* RbAgSiCl₆ (#149), 2 GPa: r2SCAN calculated band gap Eg 3.1 eV
* Hg₄Mg₂SeTe₅ (#8): revPBE0 calculated band gap Eg 1.3 eV
* Ca₄MgTe₄S (#71): HSE06 calculated band gap Eg 2.5 eV
* ScHfTaO₆ (#163): HSE06 calculated band gap Eg 5.2 eV